Al₃AgP₂Se₂ in No. 115, using the AgAl₃As₂Se₂ cell parameters by r²SCAN (remark: doubtful) → direction-averaged hole mass mh (harmonic mean) 0.586 m_0
CaPb₂B₆O₁₂ in No. 148, under biaxial strain of -2.25% in the (0001) plane by LDA → direction-averaged hole mass mh (harmonic mean) 1.528 m_0